Calculated properties

Formula & Space group & Functional & Harmonic average of the effective mass of holes over crystal directions [m₀] \\
\hline
Mo$_3$S$_2$Se$_8$W$_2$ & #8 & HSE12s & 0.768 \\